Calculated properties

Task: estimate the rev-vdW-DF2 result for the elementary step BF3* + * → BF2* + F* on Ir(100).
Answer: d(B–F) at the transition state for the bond being cleaved 2.10 Å, ν_imag of the transition state (magnitude, slab frozen) 206 cm-1, net QTAIM charge on the adsorbate in the transition state -0.41 e and ΔZPE‡ (forward) -0.06 eV